At the PBEsol level, a neutral missing Cu atom (VCu) (site 1 of 3) in tetragonal CoCu₇ (space group No. 139) (calculated in a cell of 32 atoms) shows an avg. 1NN radial relaxation around the defect (+ outward, − inward) of -0.029 Å and a maximum displacement of a host atom from its unrelaxed position of 0.036 Å.

At the r2SCAN level, a neutral missing Ti atom (VTi) in orthorhombic TiAl₅ (space group No. 65) (calculated in a cell of 36 atoms) shows an avg. 1NN radial relaxation around the defect (+ outward, − inward) of -0.014 Å and a maximum displacement of a host atom from its unrelaxed position of 0.077 Å.

At the r2SCAN level, a neutral missing Ti atom (VTi) (site 2 of 2) in triclinic Ti₄Ta₃NbC₈ (space group No. 2) (calculated in a cell of 32 atoms) shows an avg. 1NN radial relaxation around the defect (+ outward, − inward) of 0.059 Å and a maximum displacement of a host atom from its unrelaxed position of 0.075 Å.

At the r2SCAN level, a neutral N-on-P antisite (site 1 of 2) in In2Al2NP3 (space group Pmm2) (32-atom cell) shows an avg. 1NN radial relaxation around the defect (+ outward, − inward) of -0.309 Å and a maximum displacement of a host atom from its unrelaxed position of 0.346 Å.

According to r2SCAN, a neutral missing Cu atom (VCu) in tetragonal Zr₂Pd₂Cu₂GaAl (space group No. 115) (calculated in a cell of 32 atoms) has an avg. 1NN radial relaxation around the defect (+ outward, − inward) of -0.043 Å and a maximum displacement of a host atom from its unrelaxed position of 0.121 Å.

At the r2SCAN level, a neutral missing Zr atom (VZr) in tetragonal ZrCr₂Al₄ (space group No. 139) (calculated in a cell of 28 atoms) shows an avg. 1NN radial relaxation around the defect (+ outward, − inward) of -0.034 Å and a maximum displacement of a host atom from its unrelaxed position of 0.366 Å.

According to PBEsol, a neutral Mn vacancy in MnPdNi2 (space group P4/mmm) (32-atom cell) has an avg. 1NN radial relaxation around the defect (+ outward, − inward) of -0.034 Å and a maximum displacement of a host atom from its unrelaxed position of 0.088 Å.

According to r2SCAN, a neutral missing Ti atom (VTi) (site 2 of 2) in monoclinic ZrTi₄NbN₆ (space group No. 10) (calculated in a cell of 24 atoms) has an avg. 1NN radial relaxation around the defect (+ outward, − inward) of 0.075 Å and a maximum displacement of a host atom from its unrelaxed position of 0.141 Å.

At the r²SCAN+D3(BJ) level, a neutral S-on-Pt antisite defect (SPt) (site 1 of 5) in trigonal Pt₅S₅Se₄Te (space group No. 156) (calculated in a cell of 45 atoms) shows an avg. 1NN radial relaxation around the defect (+ outward, − inward) of 0.063 Å and a maximum displacement of a host atom from its unrelaxed position of 0.104 Å.

According to r2SCAN, a neutral Cu vacancy (6-fold site) in AuCu2 (space group P63/mmc) (36-atom cell) (remark: doubtful: the result may have an error that comes from the set-up or the analysis) has an avg. 1NN radial relaxation around the defect (+ outward, − inward) of -0.127 Å.

According to r2SCAN, a neutral Ge-on-Co antisite defect (GeCo) (next to 2 As and 2 Ge) in tetragonal La₂Co₄Ge₃As (space group No. 99) (calculated in a cell of 30 atoms) has an avg. 1NN radial relaxation around the defect (+ outward, − inward) of 0.209 Å and a maximum displacement of a host atom from its unrelaxed position of 0.237 Å.

According to r²SCAN+rVV10, a neutral Te-on-Se antisite defect (TeSe) (site 2 of 2) in trigonal Pt₃TeSSe₄ (space group No. 143) (calculated in a cell of 27 atoms) has an avg. 1NN radial relaxation around the defect (+ outward, − inward) of -0.004 Å and a maximum displacement of a host atom from its unrelaxed position of 0.073 Å.

At the r2SCAN level, a neutral Sc vacancy in ScHf4N4 (space group I4/m) (36-atom cell) shows an avg. 1NN radial relaxation around the defect (+ outward, − inward) of 0.071 Å and a maximum displacement of a host atom from its unrelaxed position of 0.072 Å.

According to r²SCAN+rVV10, a neutral Pt vacancy (site 2 of 2) in TiSnPt2S8 (space group P3m1) (36-atom cell) has an avg. 1NN radial relaxation around the defect (+ outward, − inward) of 0.097 Å and a maximum displacement of a host atom from its unrelaxed position of 0.305 Å.

According to r2SCAN, a neutral Nb vacancy (next to 12 Nb and 2 Ru) in Nb4Ru (space group P-1) (35-atom cell) has an avg. 1NN radial relaxation around the defect (+ outward, − inward) of -0.033 Å and a maximum displacement of a host atom from its unrelaxed position of 0.179 Å.

At the r2SCAN level, a neutral Zn vacancy (site 1 of 2) in CdHg3Zn2Te6 (space group Pm) (24-atom cell) shows an avg. 1NN radial relaxation around the defect (+ outward, − inward) of -0.129 Å and a maximum displacement of a host atom from its unrelaxed position of 0.217 Å.

According to r2SCAN, a neutral Si vacancy in Pt4GeSi (space group P4/mmm) (24-atom cell) has an avg. 1NN radial relaxation around the defect (+ outward, − inward) of -0.045 Å and a maximum displacement of a host atom from its unrelaxed position of 0.045 Å.

According to r²SCAN+D3(BJ), a neutral Ti-on-Pd antisite defect (TiPd) (site 3 of 3) in trigonal Ti₂Pd₃Te₈Se₂ (space group No. 156) (calculated in a cell of 45 atoms) has an avg. 1NN radial relaxation around the defect (+ outward, − inward) of 0.042 Å and a maximum displacement of a host atom from its unrelaxed position of 0.316 Å.

According to r2SCAN, a neutral missing Nb atom (VNb) (site 4 of 4) in triclinic TiNb₄TaC₆ (space group No. 1) (calculated in a cell of 36 atoms) has an avg. 1NN radial relaxation around the defect (+ outward, − inward) of 0.043 Å and a maximum displacement of a host atom from its unrelaxed position of 0.132 Å.

At the r2SCAN level, a neutral Hf-on-Fe antisite defect (HfFe) in tetragonal Hf₂FePtSb₂ (space group No. 122) (calculated in a cell of 24 atoms) shows an avg. 1NN radial relaxation around the defect (+ outward, − inward) of 0.134 Å and a maximum displacement of a host atom from its unrelaxed position of 0.166 Å.

According to r2SCAN, a neutral P vacancy in Sc4PS4 (space group I4/m) (36-atom cell) has an avg. 1NN radial relaxation around the defect (+ outward, − inward) of 0.339 Å and a maximum displacement of a host atom from its unrelaxed position of 0.343 Å.

According to r2SCAN, a neutral Te-on-Cd antisite defect (TeCd) in hexagonal CdTe (calculated in a cell of 36 atoms) has an avg. 1NN radial relaxation around the defect (+ outward, − inward) of 0.203 Å and a maximum displacement of a host atom from its unrelaxed position of 0.287 Å.

According to PBEsol, a neutral missing Te atom (VTe) in tetragonal ordered HgS₀.₅Te₀.₅ (space group No. 122) (calculated in a cell of 32 atoms) has an avg. 1NN radial relaxation around the defect (+ outward, − inward) of -0.132 Å and a maximum displacement of a host atom from its unrelaxed position of 1.108 Å.

According to r2SCAN, a neutral missing Pd atom (VPd) in rhombohedral Pt₅Pd₃ (space group No. 166) (calculated in a cell of 32 atoms) has an avg. 1NN radial relaxation around the defect (+ outward, − inward) of -0.063 Å and a maximum displacement of a host atom from its unrelaxed position of 0.070 Å.